WPtCu in P-6m2 by HSE06 hybrid DFT -> bulk modulus 275 GPa
ordered Mo0.75W0.25O3 in P1 by HSE06 hybrid DFT -> bulk modulus 47 GPa
ZrSn2Se4Te2 in P3m1 by rVV10 -> bulk modulus 32 GPa
In2Ga3BAs6 in Pmm2 by PET-OMat-S (machine-learned potential) -> bulk modulus 62 GPa
Al4InP4Sb in I-4 by HISS -> bulk modulus 84 GPa
K2ZnO2 in I4/mmm by SevenNet-0 (machine-learned potential) -> bulk modulus 28 GPa
Ba2MgCdAu4Zn2 in C222 by r2SCAN meta-GGA -> bulk modulus 57 GPa
CuGaSTe in P-3m1 by rVV10 -> bulk modulus 30 GPa
Ga2AlAs3 in P31m by DFT (PBEsol) -> bulk modulus 70 GPa
Cd3ZnS2Te2 in R3m by DFT (PBEsol) -> bulk modulus 52 GPa
Hf2MoFe in Fm-3m by DFT (PBEsol) -> bulk modulus 177 GPa
ScGeSb in P4/nmm by PET-OMat-S (machine-learned potential) -> bulk modulus 69 GPa